Calculated properties

[GGA-PBE] Cu2InAlSe4 (P-3m1): hole effective mass mh* harmonically averaged over directions = 0.629 m₀
[r2SCAN+D3(BJ)] LiAsNF (R3m): hole effective mass mh* harmonically averaged over directions = 1.462 m₀
[GGA-PBE] Mg2GeSiO6 (R3): hole effective mass mh* harmonically averaged over directions = 2.145 m₀
[LDA] Tl2CdSnTe4 (I-42m), -0.75% uniaxial deformation along [110] (remark: doubtful: the gap is so narrow that the bands may be inverted): hole effective mass mh* harmonically averaged over directions = 0.429 m₀
[r2SCAN+rVV10] HfO2 (hafnia) (Pbcn) (remark: doubtful): hole effective mass mh* harmonically averaged over directions = 2.941 m₀
[r²SCAN] Sc2YInO6 (R3), +0.5% biaxial strain in the (0001) plane (remark: doubtful): hole effective mass mh* harmonically averaged over directions = 2.940 m₀
[GGA-PBEsol] RbKAl2F8 (Cmmm) (remark: doubtful): hole effective mass mh* harmonically averaged over directions = 3.323 m₀
[GGA-PBE] BaSrHf2O6 (P4/mmm), +1% biaxial strain in the (001) plane (remark: doubtful): hole effective mass mh* harmonically averaged over directions = 1.286 m₀, strain energy = 3.108 meV/atom
[PBEsol+U] Mg2SeSO8 (Amm2): hole effective mass mh* harmonically averaged over directions = 2.181 m₀
[vdW-DF-C09] TiSi3O8 (C2/m): hole effective mass mh* harmonically averaged over directions = 1.389 m₀
[rev-vdW-DF2] SbOCl3 (P42/mnm), at 1.5 GPa: hole effective mass mh* harmonically averaged over directions = 2.009 m₀
[r²SCAN] RbAu3S2 (C2/m) (remark: doubtful): hole effective mass mh* harmonically averaged over directions = 1.514 m₀
[GGA-PBE] NaLaZr2O6 (P4/mmm), at 8 GPa (remark: doubtful): hole effective mass mh* harmonically averaged over directions = 1.425 m₀
[GGA-PBEsol] Zn2Te3O8 (C2/c), (001) plane strained biaxially by +1% (remark: doubtful): hole effective mass mh* harmonically averaged over directions = 3.510 m₀
[LDA] GeSi2O6 (C2), +1.5% biaxial strain in the (100) plane (remark: doubtful): hole effective mass mh* harmonically averaged over directions = 3.687 m₀
[vdW-DF-cx] fluorite-type magnesium fluoride, -2% uniaxial deformation along [110] (remark: doubtful): hole effective mass mh* harmonically averaged over directions = 2.056 m₀
[r2SCAN+D3(BJ)] LaYO3 (lanthanum yttrium oxide) (P-3m1): hole effective mass mh* harmonically averaged over directions = 7.546 m₀
[PBEsol+SOC] GaAl3P2As2 (Pm), +2.4% strain along the [001] axis, no transverse cell relaxation: hole effective mass mh* harmonically averaged over directions = 0.239 m₀
[mBJ] SrTi2GeO6 (P4/mmm), at 2 GPa (remark: doubtful): hole effective mass mh* harmonically averaged over directions = 1.417 m₀
[GGA-PBEsol] InBN2 (P3m1): hole effective mass mh* harmonically averaged over directions = 0.377 m₀
[GGA-PBEsol] SnSi7C8 (P3m1), +2.4% biaxial (0001) strain at constant perpendicular cell length: hole effective mass mh* harmonically averaged over directions = 0.620 m₀, strain energy = 20.64 meV/atom, ⟨σ∥⟩ (tension positive) = 11.89 GPa
[LDA] ZnLaYO4 (I4mm): hole effective mass mh* harmonically averaged over directions = 0.686 m₀
[GGA-PBE] Pb2TiSnO6 (Amm2), +6.75% shear strain between [001] and [010] (remark: doubtful): hole effective mass mh* harmonically averaged over directions = 0.761 m₀
[GGA-PBEsol] GeSn3Si2N8 (C2): hole effective mass mh* harmonically averaged over directions = 1.450 m₀